DFT results

With DFT-PBEsol, we obtain for Ca2 Se3 Sr1 (P-3m1, trigonal) an average electron effective mass of 0.37 m₀.
Calculations on RhGaBr6 (C2) with N12 (remark: doubtful) yield an average electron effective mass of 3.36 m₀.
Calculations on Al1 Ge1 K1 O4 (I-4, tetragonal) with hybrid DFT (HSE06) yield an average electron effective mass of 0.47 m₀.
With OFR2, we obtain for As2 Na3 Rb3 (R-3m, rhombohedral) an average electron effective mass of 0.10 m₀.
With vdW-DF-cx, we obtain for Cd2 Mg1 Te4 Zn1 (Pmm2, orthorhombic) an average electron effective mass of 0.10 m₀.
With revTPSS, we obtain for SrCO3 (R3m) an average electron effective mass of 0.79 m₀.
Calculations on Bi2S2Se (R-3m) with LDA (VWN) yield an average electron effective mass of 0.17 m₀.
Calculations on B1 N4 Sb1 Si1 (R3, rhombohedral) with WC yield an average electron effective mass of 1.05 m₀.
Calculations on Li2TeI6 (P-31m) with rVV10 (remark: doubtful) yield an average electron effective mass of 0.49 m₀.
Calculations on Al2 N3 Sc1 (I-4m2, tetragonal) with DFT-PBEsol yield an average electron effective mass of 0.46 m₀.
With WC, we obtain for Pb2 S3 Sr1 (P-3m1, trigonal) an average electron effective mass of 0.23 m₀.
With DFT (r2SCAN), we obtain for C3 N6 Y2 (C2/m, monoclinic) an average electron effective mass of 0.80 m₀.
With DFT-PBEsol, we obtain for Cd1 Na2 S1 Se3 Sn1 (P1, triclinic) an average electron effective mass of 0.23 m₀.
Calculations on Ca1 F6 Rb2 Zn1 (Fm-3m, cubic) with DFT (r2SCAN) yield an average electron effective mass of 0.50 m₀.
Calculations on Ag1 Au1 Ga2 Se4 (I-4, tetragonal) with r²SCAN+rVV10 (remark: doubtful: the gap is so narrow that the bands may be inverted) yield an average electron effective mass of 0.04 m₀.
Calculations on Pb4 S5 Zn1 (I-4m2, tetragonal) with r²SCAN+rVV10 yield an average electron effective mass of 0.58 m₀.
Calculations on F10 Hg1 In2 Mg1 (P-1, triclinic) with DFT-PBEsol yield an average electron effective mass of 0.51 m₀.
Calculations on Hg8 S6 Se1 Te1 (Pm, monoclinic) with HISS+SOC yield an average electron effective mass of 0.06 m₀.
Calculations on Cs2 F1 Nb1 O3 (I4mm, tetragonal) with DFT (LDA) yield an average electron effective mass of 0.43 m₀.
With rev-vdW-DF2, we obtain for Mg3 S5 Se2 Zn4 (R3m, rhombohedral) an average electron effective mass of 0.17 m₀.
Calculations on gallium arsenate (GaAsO4) (I-4, tetragonal) with TASK yield an average electron effective mass of 0.62 m₀.
Calculations on PbSi7C8 (P-4m2) with DFT (r2SCAN) yield an average electron effective mass of 0.33 m₀.
With HLE17, we obtain for Ir1 Na1 Se2 (R3m, rhombohedral) an average electron effective mass of 0.36 m₀.
With r²SCAN+rVV10, we obtain for CaInAlCl6 (P312) an average electron effective mass of 0.81 m₀.